DFT results

r2SCAN ΔSCF on r2SCAN+rVV10 geometries run on bare amorphous Al₂O₃ substrate, surface Al atom (bonded to 4 O, and to Cl of the adsorbate; 1.0 Å below the adsorbate-free surface's top heavy atom) beside reacted BCl3 (split into BCl2 (on Al and O) and Cl (on Al)), coverage 0.90 per nm² (remark: its lab check passed, but had no case like this; one small patch, and a learned potential made the glass; other products may be lower) finished: Al 2p3/2 relative binding energy (substrate line set to zero) = 0.60 eV, ΔBE_initial(Al 2p3/2) vs. substrate peak = 0.59 eV, final-state component of the Al 2p3/2 CLS (referenced to the substrate line) = 0.01 eV
one-shot HSE06 on r2SCAN+rVV10 orbitals and geometries run on vacuum-separated ZrO₂ (001) slab containing 3 cation planes and constructed from the non-centrosymmetric orthorhombic structure (space group Pca2_1), polar axis c, bare (remark: this method missed its lab check; it may have no barrier to the lower form; only metastable; the k-mesh can miss a band edge) finished: IE from the bulk valence band edge (P⁺ face) = 7.04 eV, bulk-referenced IP on the negative side of the polarization = 9.29 eV
ωB97X-D3(BJ) run on the gas-phase protolysis WOFI3 + HI → WOI4 + HF finished: S(TS) − S(separated reactants) at 298 K and 1 bar on the singlet spin surface = -161.0 J/(mol K), ZPE correction to the singlet barrier height measured from the isolated reactants = -0.1 kJ mol⁻¹
ωB97M-V//ωB97X-D3(BJ) run on gaseous BMe2(acac), name: (acetylacetonato)dimethylborane (remark: not checked against measurements) finished: ionization energy without geometry relaxation = 8.70 eV, adiabatic IE = 8.02 eV, electron affinity at the fixed neutral geometry = 0.16 eV, EA_ad = 0.55 eV, vertical detachment energy of the anion = 0.80 eV
HISS run on Ga on Si's site near the interface of SiO2 on the polar faces of GaN, 2.5 Å into the amorphous SiO2 from interface 1, the Ga face, (0001), of GaN against SiO2, at a site bonded to 4 O, Fermi level at the VBM of GaN, against α-Ga and Si (remark: one site in one model; a hybrid's energy for a metal is a doubtful reference; not checked against measurements) finished: defect formation energy in charge state -1 = 7.21 eV
GGA-PBEsol run on wurtzite BeO (P63mc), In migration by the vacancy mechanism, path: the lowest for long-range travel within one plane, on Be's site, paired with a vacancy of Be, charge -1 (remark: not checked against measurements) finished: migration energy = 2.04 eV
HSE06 hybrid DFT run on beta-Ga₂O₃, Ge at the Ga position paired with N at the O position (Ge_Ga–N_O), charge +1, spin 1/2, on the Ga site with 4 O at a mean 1.84 Å and the O site with 3 Ga at a mean 1.87 Å, about C1 symmetry, nucleus: Ga with 3 O at 1.83 to 1.86 Å and 1 N at 1.91 Å, 1.91 Å from the atom with the most spin (remark: the isotropic part lacks core polarization) finished: gallium-69 hyperfine parameter along the principal axis of weakest coupling = -98.5 MHz, intermediate-magnitude principal value of the ⁶⁹Ga hyperfine tensor = -103 MHz, gallium-69 hyperfine parameter along the principal axis of strongest coupling = -107 MHz
DD-r2SCAN run on w-AlN, C at the Al position (C_Al), net spin 1 μB at charge +2 and 0 μB at charge +1 (remark: other motions may carry the capture; one vibration describes it poorly; from an extrapolated curve; such barriers missed their lab check, and real ones can be far lower) finished: E_b (Marcus), electron capture, q = +2 = 1.69 eV
HSE06 ΔSCF on r2SCAN geometries run on low-density amorphous structure of InGaZnO₄ at 5.24 grams per cubic centimetre, In atom (with a share of the trapped electrons; neighbours O at 2.16, 2.29, 2.30 and 2.50 Å; nearest metal In at 2.84 Å; 1.77 Å from the defect) at an O vacancy holding one H (charge -1; as H on metal; the missing O was bonded to 2 In and 1 Zn; nearest metals In at 1.5 Å, In at 1.8 Å, Zn at 2.1 Å, Ga at 3.3 Å and Zn at 3.5 Å) (remark: not checked against measurements; a learned potential made the glass; it may ionize in a larger cell; metals trap two of the electrons, and in HSE06 such forms are almost never as stable as charge +1; without the cell's charged background, about 0.2 eV higher per unit of positive charge) finished: In 3d core-level binding energy shift relative to the In average in the defect-free film = -0.31 eV
harmonic transition-state theory on RPBE//rev-vdW-DF2 run on reaction Co(tmeda)Cl2* → CoCl2* + tmeda* on Co/Si-terminated CoSi(100) precovered with 5.1 CH3 per nm², 1.56 nm² cell, tmeda: tetramethylethylenediamine (remark: no saddle was found on the path; may be too fast, as any rise to the separated fragments isn't counted) finished: log₁₀ of the reaction probability per gas-surface collision at 300 °C, without blocking by the layer = -11.1
HSE06 on r2SCAN+rVV10 geometries run on Hf₀.₅Zr₀.₅O₂, polar orthorhombic phase (Pca21), (011) film at -1% biaxial strain, one quasi-random Hf16Zr16O64 cell, uniform polarization reversal through the tetragonal structure finished: calculated band gap (at the transition state) = 6.0 eV
r2SCAN meta-GGA run on Ru (P6₃/mmc), ordered alloy with Hf substituting for 1 of 16 Ru atoms, neutral Ru15Hf cell of symmetry P-6m2, in tension along [0001], other stresses relaxed (remark: run without spin, though a magnetic state lies lower at the highest stress) finished: lateral strain in the [21̄1̄0] direction at 1% elongation = -0.2 %, lateral strain in the [21̄1̄0] direction at 2.5% elongation = -0.6 %, lateral strain in the [21̄1̄0] direction at 5% elongation = -1.1 %, lateral strain in the [21̄1̄0] direction at 7.5% elongation = -1.5 %, lateral strain in the [21̄1̄0] direction at 10% elongation = -1.9 %, lateral strain in the [21̄1̄0] direction at 12.5% elongation = -2.4 %
HSE06 hybrid DFT run on N on Si's site near the interface of Si3N4 on Si(001), 4.3 Å into the Si from interface 1 (remark: one site in one model; a metastable level; this method missed its lab check) finished: 0/-1 trap level above the silicon valence band edge = 0.85 eV
HSE06-D3(BJ)//r2SCAN+rVV10 run on fluorinated bixbyite Y2O3(111), with 3.1 F per nm², reaction Y(OCH3)* + 2 F* → Y vacancy + YF2(OCH3)(g) at a top Y atom (originally bonded to 3 O and 3 F), 1.94 nm² cell (remark: not checked against measurements) finished: energy to desorb the etch product = 8.60 eV
r2SCAN+rVV10 with HSE06 band edges run on ZnMgSe₂ (P4̄m2), Cu interstitial defect (Cuᵢ), an ordered alloy, with the pure elements as reservoirs (remark: a lower state may be missing; not checked against measurements) finished: ΔH_f (E_F = E_VBM + E_g/2) = 1.03 eV, stable charge state q at midgap E_F = 1 e
r2SCAN meta-GGA run on cuprite Cu₂O, Cu vacancy defect paired with a H interstitial defect (Vac_Cu–Hᵢ), charge 0, C3v symmetry (remark: may depend on the cell's size and k-points) finished: length of the defect's H-O bond = 1.030 Å, H...O separation between the hydrogen of the defect and the closest acceptor it points towards = 1.572 Å, total spin magnetic moment = 0 μB
HSE06 hybrid DFT run on zincblende GaP (F4̄3m), Hf at the Ga position (Hf_Ga), in its lowest form at each charge (remark: not checked against measurements) finished: isotropic elastic dipole in charge state +1 with the Fermi level at the VBM (positive for lattice expansion) = 7.1 eV
ωB97X-D3(BJ) run on reactant complex of the gas-phase protolysis Pt(CH3)Cp(OH)2 + H2O → PtCp(OH)3 + CH4, singlet finished: Pt–C separation for the bond that undergoes scission in the reaction = 2.04 Å, platinum-carbon bond order from Mayer analysis for the bond that the reaction breaks = 0.92, H–O separation for the bond that undergoes scission in the reaction = 0.99 Å, hydrogen-oxygen bond order from Mayer analysis for the bond that the reaction breaks = 0.96, separation of the platinum and oxygen atoms between which the reaction forms a bond = 3.65 Å, Mayer bond index of the Pt-O bond that the reaction creates = 0.03
HSE06 on r2SCAN geometries run on amorphous In-Zn mixed oxide with a molar In-to-Zn ratio of 1:1, O atom (bonded to 2 In and 2 Zn; 2.64 Å from the defect) at an O vacancy with one H 3.6 Å away (charge -1; as H on metal; the missing O was bonded to 1 In and 3 Zn; the metals nearest to the vacant site are In at 2.0 Å, Zn at 2.1 Å, In at 2.4 Å, In at 2.6 Å and Zn at 3.1 Å) (remark: such values missed their lab check; a learned potential made the glass; it may ionize in a larger cell; metals trap two of the electrons, and in HSE06 such forms are almost never as stable as charge +1) finished: ¹⁷O C_Q = -1.18 MHz
r2SCAN+rVV10//rev-vdW-DF2 run on splitting of SiCl₃N(CH₃)₂* into N(CH₃)₂* + SiCl₃* on the mixed cobalt/silicon-terminated CoSi₂(110) surface (remark: not checked against measurements) finished: ΔE_rxn (species adsorbed separately) = -1.12 eV
DD-PBE0 on HSE06 geometries run on hexagonal BN, Mg at the B position (Mg_B), at the measured lattice, charge 0, spin 1/2, about C1 symmetry, nucleus: B with 3 N at 1.43 to 1.45 Å, 1.43 Å from the atom with the most spin finished: ¹¹B Fermi contact term A_iso = -11.8 MHz, b(¹¹B) (A∥ = a + 2b) = 5.16 MHz, e²qQ/h for ¹¹B = 3.63 MHz, ∫(ρ↑ − ρ↓) dV over the atom's Voronoi cell = 0.007 electrons
HSE06 on r2SCAN+rVV10 geometries run on 2H-WSe₂ (P63/mmc) with 12.5% of the W atoms replaced by V (2.0×10²¹ cm⁻³), bulk layered crystal, periodic array of neutral dopants, at the undoped r2SCAN+rVV10 lattice, no spin-orbit coupling (remark: not checked against measurements; the valence band edge is ill-defined) finished: calculated mean energy of the minority-spin in-gap impurity band above the valence band maximum = 0.27 eV, calculated low-energy edge of the spin-minority impurity band (IB) in the forbidden gap, measured from the VB top = 0.17 eV, calculated minority-spin in-gap impurity band maximum above the valence band edge = 0.69 eV, minority-spin in-gap impurity band filling = 0.0 %, V site-projected character of the minority-spin impurity band (IB) within the bandgap = 18 %, contribution of the atoms neighboring V to the minority-spin in-gap impurity band = 16 %
TASK run on interstitial O near the interface of SiO2 on Si0.5Ge0.5(001) strained to Si, 3.7 Å into the amorphous SiO2 from interface 2, bonded to 1 O + 1 Si at charge 0, bonded to 2 Si at charge -2 (remark: one site in one model; one charge is only metastable; its depth differs with its charge; the same calculation in HSE06 missed its lab check) finished: 0/-1 trap level above the Si₀.₅Ge₀.₅ valence band edge = -1.15 eV
r2SCAN meta-GGA run on amorphous Ga-Zn mixed oxide with a molar Ga-to-Zn ratio of 1:5, Zn atom (bonded to 4 O; 2.55 Å from the defect) at an O vacancy (charge +2; the missing O was bonded to 4 Zn; nearest metals Zn at 2.1 Å, Zn at 2.4 Å, Zn at 2.6 Å, Zn at 3.0 Å and Ga at 3.2 Å) (remark: such values missed their lab check; a learned potential made the glass; includes a lasting rearrangement of the glass; the sign means little, as η is near 1) finished: zinc-67 quadrupolar coupling C_Q = 37.4 MHz, η_Q = 0.91